Simulation summary

| formula | symmetry | case | functional | remark | smallest-magnitude principal value of the ²⁷Al hyperfine tensor [MHz] | principal ²⁷Al hyperfine coupling of second-largest magnitude [MHz] | principal ²⁷Al hyperfine coupling of largest magnitude [MHz] |
|---|---|---|---|---|---|---|---|
| θ-Al2O3 | C2/m | vacancy of Al, charge 0, spin 3/2, on the Al site with 4 O at a mean 1.77 Å, about C2 symmetry, nucleus: Al with 4 O at 1.75 to 1.79 Å, 3.4 Å from the atom with the most spin, mean of 2 alike | HSE06 | the ground state is unsure; the isotropic part lacks core polarization | -4.79 | -5.22 | -5.71 |
| wurtzite AlN | - | nitrogen vacancy defect next to nitrogen-site oxygen, charge +1, spin 1/2, about Cs symmetry, nucleus: Al with 3 N at 1.85 to 1.86 Å and 1 O at 1.90 Å, 3.19 Å from the atom with the most spin | HSE06 | the isotropic part lacks core polarization | 10.1 | 10.3 | 14.2 |